Simulation summary

crystal, symmetry, system, experimental value, functional, remark, result
HfWSi2, P4/mmm, -, -, GGA-PBEsol, doubtful: it includes the strain energy of another functional's geometry, E_f -0.25 eV/atom
diamond (C), -, -, "smallest direct gap 7.3 eV (diamond, 298 K)", GGA-PBE, -, calculated Eg (direct) 5.556 eV
In2GaSe3, C2/m, -, -, PET-OMat-S+D3(BJ) (machine-learned potential), -, lowest optical-branch frequency at the BZ center (negative for an imaginary mode) 32.45 cm^-1
O5Ta2, Cmmm, -1% strain applied along the [010] axis, -, CHGNet 0.3.0 (machine-learned potential), -, lowest optical-branch frequency at the BZ center (negative for an imaginary mode) -57.66 cm^-1
ThTi2O6, C2/c, -1% uniaxial strain along [010], -, GGA-PBEsol, -, "hole effective mass (harmonic mean over directions) 2.375 m_e; strain energy per atom 0.656 meV per atom; uniaxial stress (+ tensile, − compressive) -1.722 GPa"
Pb2TiSnO6, Fm-3m, +1% uniaxial strain along [110], -, GGA-PBE, -, "strain energy per atom 0.340 meV per atom; uniaxial stress (+ tensile, − compressive) 1.176 GPa"
Ga3Te, Fm-3m, -, -, LDA, doubtful, mean Fermi speed 8.947 10⁵ m/s
NSn2, I41/amd, -, -, GGA-PBEsol, -, unit cell dimension a 5.043 Å; lattice constant c 8.501 Å; theoretical density 7.723 g/cc; average nearest-neighbor distance 2.280 Å
As2In6PSb3, P31m, -, -, SevenNet-l3i5 (machine-learned potential), -, E_f -0.16 eV/atom
HfZrO4, I41/a, +0.8% uniaxial strain along [001], -, GGA-PBE, -, "strain energy per atom 0.482 meV per atom; uniaxial stress (+ tensile, − compressive) 1.928 GPa"
N2TiZr, P-6m2, starting from the P3m1 structure, -, GGA-PBEsol, doubtful, mean Fermi speed 4.263 10⁵ m/s
rock-salt NaBr, Fm-3m, -2.4% biaxial strain in the (001) plane, -, GGA-PBEsol, -, average electron effective mass 0.30 m_e